DFT results

formula & symmetry & system & theory & result \\
\hline
TaW$_{7}$ & C2/m, no. 12 & +1.6% uniaxial strain along [100] & r2SCAN & calculated band gap 0.00 eV \\
bromoform (CHBr3) & P63 & at 4.5 GPa & DD-RSH-CAM & calculated lowest direct bandgap 5.918 eV \\